compound	symmetry	method	E_f [eV atom⁻¹]
Re3SnS4Te4	R3m, No. 160	DFT (r2SCAN)	-0.4